Simulation summary

Ag2ZnGeTe4 [I-42m] by r2SCAN+rVV10 -> shear modulus 15 GPa, Young's modulus 42 GPa
hexagonal Zr-Mo-Mn compound Zr4Mo3Mn5 [P-6m2] by r2SCAN -> magnetic moment 0.00 μB per atom